compound	symmetry	system	method	remark	formation energy [eV per atom]	measured
scheelite-type ZrSiO<sub>4</sub>	-	-	DFT (PBEsol)	-	-3.21	ZrSiO4 (phase not stated): formation enthalpy -2033.4 kJ/mol (298 K)
CoI3	R-3	-	rVV10	-	-0.52	-
Sc2Hf3ZrZn6	I4mm	-	r2SCAN+SOC	doubtful: it includes the strain energy of another functional's geometry	-0.30	-
alpha-Zn<sub>2</sub>SiO<sub>4</sub>	-	-	r2SCAN+rVV10	-	-2.29	formation enthalpy -1644 kJ/mol
Mg<sub>3</sub>PtAu<sub>2</sub>	No. 123	-	hybrid DFT (HSE06)	doubtful: it includes the strain energy of another functional's geometry	-0.71	-
In<sub>5</sub>PAsSb<sub>3</sub>	No. 44	-	DFT (LDA)	doubtful: it includes the strain energy of another functional's geometry	-0.11	-
SrPd<sub>2</sub>ZnAl	No. 119	-	hybrid DFT (HSE06)	doubtful: it includes the strain energy of another functional's geometry	-0.72	-
Sc4Al3N7	R3m	-	hybrid DFT (HSE06)	-	-1.69	-
Ba7GaBi2O2	I4/mmm	-	optPBE-vdW	doubtful: it includes the strain energy of another functional's geometry	-1.46	-
Bi<sub>3</sub>SbSe<sub>8</sub>	No. 1	-	DFT (LDA)	doubtful: it includes the strain energy of another functional's geometry	-0.22	-
PdAl	P213	-	DFT (LDA)	doubtful: it includes the strain energy of another functional's geometry	-0.96	PdAl (phase not stated): formation enthalpy -180 kJ/mol
ScCuSeS	No. 8	-	r2SCAN+D3(BJ)-ATM	-	-1.43	-
AgAlSe2	Pna21	-	PET-OMAD-S (machine-learned potential)	-	-0.57	-
Zr<sub>3</sub>CoNi<sub>2</sub>Al<sub>3</sub>	No. 189	-	DFT (r2SCAN)	-	-0.61	-
CaLaPdAu	F-43m	-	DFT (r2SCAN)	-	-0.80	-
VCr2Mn	F-43m	-	r2SCAN+rVV10	doubtful	-0.10	-
Ba<sub>3</sub>Au<sub>2</sub>Ge<sub>4</sub>	No. 12	-	DFT (PBEsol)	-	-0.67	-
TaV<sub>3</sub>Mo<sub>2</sub>Os<sub>2</sub>	No. 224	-	DFT (PBEsol)	-	-0.29	-
CdSn<sub>3</sub>Se<sub>4</sub>	No. 123	-	hybrid DFT (HSE06)	doubtful: it includes the strain energy of another functional's geometry	-0.43	-
Sn<sub>4</sub>Zn<sub>4</sub>Te<sub>5</sub>Se<sub>3</sub>	No. 35	-	r2SCAN+rVV10	doubtful: it includes the strain energy of another functional's geometry	-0.35	-
WReTe<sub>4</sub>	No. 2	-	PET-OMat-S (machine-learned potential)	doubtful: it includes the strain energy of another functional's geometry	-0.07	-
Ti<sub>3</sub>Si<sub>4</sub>C<sub>7</sub>	No. 160	-	hybrid DFT (HSE06)	-	-0.21	-
InCrO<sub>3</sub>	No. 62	-	r2SCAN+rVV10	not the ground state; doubtful: it includes the strain energy of another functional's geometry	-2.16	-
Re<sub>8</sub>CrFeSi<sub>6</sub>	No. 121	-	MACE-MPA-0 (machine-learned potential)	-	-0.21	-
Sc<sub>2</sub>V<sub>2</sub>GeSi	No. 99	-	DFT (r2SCAN)	-	-0.70	-
KAgF<sub>6</sub>	No. 166	-	DFT (r2SCAN)	-	-1.50	-
Mg<sub>5</sub>Zn<sub>2</sub>O<sub>7</sub>	No. 71	-	SevenNet-l3i5 (machine-learned potential)	-	-2.30	-
Mg<sub>3</sub>Y<sub>3</sub>Ir<sub>2</sub>Au	No. 189	-	MACE-MPA-0 (machine-learned potential)	-	-0.69	-
BSe	Fmm2	sheet, 1 layer	revTPSS	doubtful: it includes the strain energy of another functional's geometry	-0.15	-
Li<sub>4</sub>H<sub>16</sub>AsP<sub>3</sub>C<sub>4</sub>O<sub>12</sub>	No. 1	-	MACE-MPA-0+D3(BJ) (machine-learned potential)	doubtful: the cell isn't fully relaxed	-1.33	-
Co4NiCu2	R3m	-	DFT (r2SCAN)	-	0.06	-
Ti<sub>2</sub>W<sub>2</sub>AlC<sub>3</sub>	No. 186	-	optB86b-vdW	-	-0.55	-